When a neutral vacant rubidium site in RbYS2 in R-3m (pure-element reservoirs, 28-atom supercell) is calculated with GGA-PBE (remark: doubtful), the defect formation enthalpy ΔHf is 2.98 eV.
We ran MACE-MPA-0 (machine-learned potential) on a neutral vacant magnesium site in MgZnSe2 in P3m1 (pure-element reservoirs, 36-atom supercell) and found that its defect formation enthalpy ΔHf is 3.87 eV.
When a neutral vacant iron site in C15 HfFe2 in Fd-3m (in the iron-rich limit, using a cell of 24 atoms) is calculated with SevenNet-l3i5 (machine-learned potential), the defect formation enthalpy ΔHf is 2.09 eV.
When a neutral vacant sodium site (next to 6 Cl) in Na3Cl2Br in P-6m2 (pure-element reservoirs, 24-atom supercell) is calculated with DFT-LDA (remark: doubtful: it includes the strain energy of another functional's geometry), the defect formation enthalpy ΔHf is 4.29 eV.
We ran r2SCAN meta-GGA on a neutral vacant lithium site (site 1 of 3) in Li5SbO5 in C2/m (pure-element reservoirs, 44-atom supercell) (remark: doubtful: it includes the strain energy of another functional's geometry) and found that its defect formation enthalpy ΔHf is 5.04 eV.
When a neutral vacant aluminum site in fluorite-type Al2Cu (in the aluminum-rich limit, using a cell of 24 atoms) is calculated with r2SCAN meta-GGA, the defect formation enthalpy ΔHf is 2.18 eV.
When a neutral N vacancy in rock-salt ZrN in Fm-3m (32-atom cell, Zr-rich) is calculated with r2SCAN meta-GGA, the defect formation enthalpy ΔHf is -0.33 eV.
We ran GGA-PBE on a neutral germanium self-interstitial in GeSi7 in P-43m (in the germanium-rich limit, using a cell of 32 atoms) and found that its defect formation enthalpy ΔHf is 3.78 eV.
When a neutral O vacancy (next to 2 Ga) in InGa2AlO6 in Cm (30-atom cell, from the pure elements) is calculated with PBE+D3 (remark: doubtful: it includes the strain energy of another functional's geometry), the defect formation enthalpy ΔHf is 3.71 eV.
We ran GGA-PBEsol on a neutral tin-on-germanium antisite (next to 1 Ge and 3 Sn) in SnGe3 in P63mc (in the germanium-rich limit, using a cell of 32 atoms) and found that its defect formation enthalpy ΔHf is 0.19 eV.
We ran r2SCAN meta-GGA on a neutral aluminum-on-phosphorus antisite (site 1 of 2) in Al2AsP in P3m1 (pure-element reservoirs, 32-atom supercell) (remark: doubtful: it includes the strain energy of another functional's geometry) and found that its defect formation enthalpy ΔHf is 4.61 eV.
When a neutral Hg-on-Zn antisite in HgZnTe2 in P63mc (32-atom cell, from the pure elements) is calculated with GGA-PBEsol, the defect formation enthalpy ΔHf is 0.48 eV.